Simulation summary

ilmenite-type ZnSnO3 [R-3], biaxially strained by -1.5% in the (0001) plane by r2SCAN → elastic strain energy 6.162 meV per atom, average in-plane normal stress (+ tensile, − compressive) -5.835 GPa
Hf2NiS4 [Cm] by r2SCAN (remark: doubtful: the gap is so narrow that the bands may be inverted) → average electron effective mass 0.71 m_0